[r2SCAN] CInTiV in P-3m1: density of states within about 0.2 eV of the Fermi energy = 0.575 states/eV per atom
[HSE06] ordered Ta0.5Nb0.5P in Pmm2: density of states within about 0.2 eV of the Fermi energy = 0.068 states/eV per atom, shear modulus (VRH average) = 126.4 GPa, Young's modulus (Voigt–Reuss–Hill average) = 317.4 GPa, Poisson's ratio ν_H in the Hill approximation = 0.255, longitudinal sound speed in the polycrystalline material = 6.566 km s⁻¹, isotropic aggregate V_S = 3.764 km s⁻¹
[HSE06] AuCu2Zn in Pmmm (remark: doubtful: the k-mesh, or the interpolation on it, may be too coarse): density of states within about 0.2 eV of the Fermi energy = 0.222 states/eV per atom, mean Fermi velocity ⟨v_F⟩ = 12.20 10⁵ m/s
[MS1] Ca2Au2PBi in P3m1, at 4 GPa: density of states within about 0.2 eV of the Fermi energy = 0.102 states/eV per atom
[HSE06] As2BaCu4 in Cmmm, +2.4% biaxial strain in the (100) plane, other dimensions held: density of states within about 0.2 eV of the Fermi energy = 0.266 states/eV per atom, mean biaxial stress (tension positive) = 3.198 GPa
[PBEsol] Ge2PbSn in Pmc21, +1.6% biaxial strain in the (001) plane, other dimensions held: density of states within about 0.2 eV of the Fermi energy = 0.106 states/eV per atom, energy difference ΔE with respect to the unstrained lattice = 5.438 meV/atom, mean biaxial stress (tension positive) = 1.746 GPa
[SG4] CGe3Si2 in P3m1, +2.4% biaxial strain in the (11-20) plane, other dimensions held: density of states within about 0.2 eV of the Fermi energy = 0.105 states/eV per atom, energy difference ΔE with respect to the unstrained lattice = 14.32 meV/atom, mean biaxial stress (tension positive) = 5.130 GPa
[HSE06] CoFePbTa in F-43m: density of states within about 0.2 eV of the Fermi energy = 0.582 states/eV per atom, spin polarisation near the Fermi level = -67.29 %, shear modulus (VRH average) = 67.22 GPa, Young's modulus (Voigt–Reuss–Hill average) = 169.8 GPa, elastic stiffness coefficient c11 = 181.1 GPa, elastic stiffness coefficient c12 = 88.53 GPa